1. AlAsGa6Sb6 (No. 44): r2SCAN+D3(BJ)-ATM computed direct band gap 0.672 eV
2. GeIn6Sr2 (No. 164): MACE-MPA-0 (machine-learned potential) lowest ω_opt(Γ) (< 0 if imaginary) 16.01 cm⁻¹
3. CMnTa (No. 189): LDA (remark: doubtful: it includes the strain energy of another functional's geometry) formation energy from the elements -0.35 eV per atom
4. Nb5Te2 (No. 139): r2SCAN+D3(BJ) density of electronic states g(E) within roughly 0.2 eV on either side of the Fermi level 0.852 states/eV per atom, second-order elastic constant C11 189.0 GPa, second-order elastic constant C12 82.70 GPa, second-order elastic constant C13 36.90 GPa, second-order elastic constant C33 88.89 GPa, second-order elastic constant C44 -29.61 GPa
5. Au2In2Pd3 (No. 12): PBEsol atomic volume 16.7 Å3/atom
6. MgO4Ti2 (No. 63), (001) biaxial strain, ε = -1.5%: GFN1-xTB (tight binding) density of electronic states g(E) within roughly 0.4 eV on either side of the Fermi level 0.942 states/eV per atom, energy relative to the unstrained structure 3.003 meV per atom, average in-plane stress (σxx + σyy)/2 (tensile > 0) -3.742 GPa
7. Al2InN4Y (No. 156): LDA harmonic mean of the directional hole effective masses 0.488 mₑ
8. C18H10Cl2O2Se2 (P-1): r2SCAN+D3(BJ) (remark: doubtful) harmonic mean of the directional hole effective masses 5.750 mₑ
9. OTi2Zr2 (No. 123): BEEF-vdW density of electronic states g(E) within roughly 0.2 eV on either side of the Fermi level 1.156 states/eV per atom, G_Hill 64.53 GPa, aggregate Young's modulus Y (VRH) 167.1 GPa, second-order elastic constant C11 223.0 GPa, second-order elastic constant C12 78.14 GPa, second-order elastic constant C13 102.2 GPa
10. Ti2IrRh5 (I4/mmm): LAK density of electronic states g(E) within roughly 0.2 eV on either side of the Fermi level 0.827 states/eV per atom
11. HgS4SnTl2 (No. 5): r2SCAN atomic volume 27.5 Å3/atom
12. C7H8N4Te (P21), -2% biaxial strain in the (010) plane: LAK (remark: doubtful) average electron effective mass 4.59 mₑ
13. PbWSSe3 (Pm): r2SCAN+rVV10 atomic volume 24.7 Å3/atom
14. 2H-Te2W, at 1 GPa: r2SCAN+rVV10 volume change -2.529 %
15. GeMgN2 (No. 8): vdW-DF-cx (remark: doubtful: it includes the strain energy of another functional's geometry) formation energy from the elements -0.70 eV per atom
16. CoNi2Ti (No. 123), (001) biaxial strain, ε = -1%: PBEsol lattice strain perpendicular to the (001) planes 0.976 %
17. Cu4Nb3Ni8Ta (No. 42), at 2.5 GPa: PBEsol density of electronic states g(E) within roughly 0.4 eV on either side of the Fermi level 0.613 states/eV per atom
18. C5Mo2Si2Ti (No. 156): HSE06 (remark: doubtful: it includes the strain energy of another functional's geometry) formation energy from the elements 0.23 eV per atom
19. MoNi4Ti3 (No. 166): MACE-MPA-0 (machine-learned potential) atomic volume 13.5 Å3/atom
20. Ag3CoNi2Pt6 (No. 6): SevenNet-0 (machine-learned potential) K0 170 GPa
21. CoAg2CuIn2 (P3m1): SevenNet-0 (machine-learned potential) atomic volume 17.1 Å3/atom
22. Se4Te2VW2 (No. 156): rVV10 density of electronic states g(E) within roughly 0.2 eV on either side of the Fermi level 0.236 states/eV per atom, near-EF spin polarization -12.75 %, max. atomic spin moment ms 0.828 Bohr magnetons
23. Ca2Cl2Te (No. 164): LDA (VWN) (remark: doubtful) harmonic mean of the directional hole effective masses 0.588 mₑ
24. PbSnTe2 (P4/mmm): GAM K0 30 GPa